Simulation summary

[PBEsol] CaRhSb2 (space group P4/nmm): lowest optical phonon at the zone centre (negative if imaginary) = 53.99 cm⁻¹
[PBEsol] Cs2VCl4Br2 (space group I4/mmm): lowest optical phonon at the zone centre (negative if imaginary) = 41.46 cm⁻¹
[PBEsol] Mg2HgSe3 (space group Cc): lowest optical phonon at the zone centre (negative if imaginary) = 27.63 cm⁻¹
[rVV10] SiSbTe3 (space group R-3): lowest optical phonon at the zone centre (negative if imaginary) = 35.06 cm⁻¹
[PBEsol] AuCu2Zn (space group Pmm2): lowest optical phonon at the zone centre (negative if imaginary) = 91.10 cm⁻¹
[PBEsol] CaNiSi3 (space group I4mm): lowest optical phonon at the zone centre (negative if imaginary) = 149.9 cm⁻¹
[SevenNet-0 (machine-learned potential)] Ti2Nb3N5 (space group I4/mmm): lowest optical phonon at the zone centre (negative if imaginary) = 66.14 cm⁻¹
[r2SCAN] CrTiCN (space group P4mm) (remark: doubtful): lowest optical phonon at the zone centre (negative if imaginary) = 153.5 cm⁻¹